Calculated properties

## platinum pernitride [Pa-3, cubic], ion: H, by: interstitial, charge: 0, directions: 1
r2SCAN (on a learned potential's structures, which DFT didn't relax again where its forces were small, with any size correction from that potential's own relaxations) results
migration barrier for interstitial H in a neutral cell along the easiest path: 1.01 eV